First-principles data

At the MACE-MPA-0+D3(BJ) (machine-learned potential) level, Al2 In2 S1 Te3 (space group P3m1, #156) ((0001) plane strained biaxially by -1%) shows a strain energy per atom of 1.389 meV/atom and an average of the two in-plane principal stresses (tension taken as positive) of -0.731 GPa.
At the SevenNet-0 (machine-learned potential) level, Y4CdAuZn2 (space group Pmm2) (+2.25% biaxial strain in the (100) plane) shows a strain energy per atom of 5.503 meV/atom and an average of the two in-plane principal stresses (tension taken as positive) of 1.621 GPa.
According to PET-OMAD-S (machine-learned potential), Hf1 Mo4 O16 Zr1 (space group C2, #5) ((001) plane strained biaxially by -0.5%) has a strain energy per atom of 0.353 meV/atom and an average of the two in-plane principal stresses (tension taken as positive) of -0.925 GPa.
At the PET-OMat-S (machine-learned potential) level, Al1 Cu2 Sr2 (space group R-3m, #166) ((0001) plane strained biaxially by +2.4%) shows a strain energy per atom of 10.41 meV/atom and an average of the two in-plane principal stresses (tension taken as positive) of 2.188 GPa.
At the Stillinger-Weber (force field) level, zincblende zinc selenide (space group F-43m, #216) (applied [110]–[001] shear of +1.2%) shows a strain energy per atom of 0.309 meV/atom and a shear stress of 0.363 GPa.
At the DFT-PBEsol level, Al1 Co7 (space group Fm-3m, #225) ((001) plane strained biaxially by +2.25%) shows a strain energy per atom of 6.210 meV/atom and an average of the two in-plane principal stresses (tension taken as positive) of 3.603 GPa.
According to PET-MAD-S 1.6 (machine-learned potential), Y2SeO6 (space group I-42m) (-3% biaxial strain in the (110) plane, other dimensions held) has a strain energy per atom of 25.47 meV/atom and an average of the two in-plane principal stresses (tension taken as positive) of -10.85 GPa.
At the DFT-PBEsol level, VMnAl2 (space group P4/mmm) (+3% biaxial strain in the (001) plane, other dimensions held) shows a strain energy per atom of 23.44 meV/atom and an average of the two in-plane principal stresses (tension taken as positive) of 8.889 GPa.
At the DFT-PBEsol level, Ag2 Ge1 Hg1 O1 S1 Te2 (space group P1, #1) ((001) plane strained biaxially by +0.5%) shows a strain energy per atom of 0.125 meV/atom and an average of the two in-plane principal stresses (tension taken as positive) of 0.206 GPa.
At the DFT-PBEsol level, In4GaSb2As3 (space group Cm) (+1% biaxial strain in the (100) plane, other dimensions held) shows a strain energy per atom of 1.740 meV/atom and an average of the two in-plane principal stresses (tension taken as positive) of 1.200 GPa.
At the MACE-MPA-0+D3(BJ) (machine-learned potential) level, RbLiMoO4 (space group P31c) (+1% biaxial strain in the (0001) plane, other dimensions held) shows a strain energy per atom of 0.786 meV/atom and an average of the two in-plane principal stresses (tension taken as positive) of 0.675 GPa.
At the DFT (r2SCAN) level, In5GaAs2Sb4 (space group Cm) (-0.5% biaxial strain in the (010) plane) shows a strain energy per atom of 0.498 meV/atom and an average of the two in-plane principal stresses (tension taken as positive) of -0.459 GPa.
At the PBE0 level, wurtzite indium arsenide (space group P63mc, #186) (uniaxial [0001] strain of +3%, laterally clamped) (remark: doubtful: the result may have an error that comes from the set-up or the analysis) shows a strain energy per atom of 7.914 meV/atom and a uniaxial stress σ (positive in tension) of 3.892 GPa.
According to DFT-PBEsol, Ba4 Hf3 O10 (space group I4/mmm, #139) (uniaxial [001] strain of -3%, laterally clamped) has a strain energy per atom of 12.92 meV/atom and a uniaxial stress σ (positive in tension) of -9.243 GPa.
At the DFT-PBEsol level, As1 Ba4 Mg4 O2 P3 (space group Amm2, #38) (-4.5% (010) biaxial strain, out-of-plane dimension fixed) (remark: doubtful: two programs disagree under PBEsol) shows a strain energy per atom of 41.95 meV/atom.
At the DFT (r2SCAN) level, Fe5 Si1 (space group P-62m, #189) (+1% (0001) biaxial strain, out-of-plane dimension fixed) (remark: doubtful) shows a strain energy per atom of 2.377 meV/atom and an average of the two in-plane principal stresses (tension taken as positive) of 3.183 GPa.
At the SevenNet-0 (machine-learned potential) level, Au2 Bi2 In1 (space group P21/m, #11) ((100) plane strained biaxially by +0.8%) (remark: doubtful: it relaxed to a cell whose proportions differ from the given one's by over 8%) shows a strain energy per atom of 0.353 meV/atom and an average of the two in-plane principal stresses (tension taken as positive) of 0.273 GPa.
At the DFT (r2SCAN) level, Cu1 Ga1 S1 Te1 (space group Cc, #9) ((001) plane strained biaxially by -2%) shows a strain energy per atom of 5.033 meV/atom and an average of the two in-plane principal stresses (tension taken as positive) of -1.777 GPa.
According to r²SCAN+D3(BJ)-ATM, Ba2 Ga1 Nb1 O6 (space group P4/mmm, #123) (uniaxial [100] strain of -2.4%, laterally clamped) has a strain energy per atom of 8.218 meV/atom and a uniaxial stress σ (positive in tension) of -8.660 GPa.
At the SevenNet-l3i5 (machine-learned potential) level, HfNiSi3 (space group P2/m) (+0.8% biaxial strain in the (100) plane) shows a strain energy per atom of 1.225 meV/atom and an average of the two in-plane principal stresses (tension taken as positive) of 1.673 GPa.
According to PET-MAD-S 1.6 (machine-learned potential), anti-K2NiF4-type Ca4As2O ((100) plane strained biaxially by -0.75%) has a strain energy per atom of 1.174 meV/atom and an average of the two in-plane principal stresses (tension taken as positive) of -1.136 GPa.
At the MACE-MPA-0+D3(BJ) (machine-learned potential) level, Ag1 As2 La2 O1 (space group C2/m, #12) (uniaxial [001] strain of +1.6%, laterally clamped) shows a strain energy per atom of 1.756 meV/atom and a uniaxial stress σ (positive in tension) of 1.593 GPa.
According to hybrid DFT (HSE06), Ag1 Ba2 O6 Sb1 (space group I4/m, #87) (-1.2% uniaxial deformation along [001]) has a strain energy per atom of 0.582 meV/atom and a uniaxial stress σ (positive in tension) of -1.043 GPa.
According to DFT (r2SCAN), As2 Ga5 P3 (space group C2, #5) (applied [010]–[001] shear of +1.12%) has a strain energy per atom of 0.569 meV/atom and a shear stress of 0.763 GPa.